Formula, Case, Theory, Remark, "Ga 2p chemical shift in binding energy, referenced to the average of all Ga sites in the defect-free film [eV]"
amorphous InGaZnO4, "Ga atom (neighbours O at 1.80, 1.86, 1.86 and 1.92 Å; nearest metal Ga at 2.72 Å; 2.75 Å from the defect) at an O vacancy (charge +2; the missing O was bonded to 2 Ga and 1 Zn; nearest metals Ga at 1.6 Å, Zn at 1.9 Å, Zn at 2.5 Å, Ga at 2.8 Å and Zn at 3.1 Å)", LAK ΔSCF on r²SCAN geometries, "not checked against measurements; a learned potential made the glass; includes a lasting rearrangement of the glass; without the cell's charged background, about 0.2 eV higher per unit of positive charge", 0.19
Ga2O3 (amorphous), "Ga atom (with a share of the trapped electrons; neighbours O at 1.87, 1.90 and 1.94 Å; nearest metal Ga at 2.39 Å; 4.55 Å from the defect) at interstitial H (charge -1; as a hydroxyl; nearest metals Ga at 2.5 Å, Ga at 2.5 Å, Ga at 2.8 Å, Ga at 3.0 Å and Ga at 3.0 Å)", r²SCAN ΔSCF, "not checked against measurements; a learned potential made the glass; metals trap two of the electrons, and in HSE06 such forms are almost never as stable as charge +1; includes a lasting rearrangement of the glass; without the cell's charged background, about 0.2 eV higher per unit of positive charge", -0.29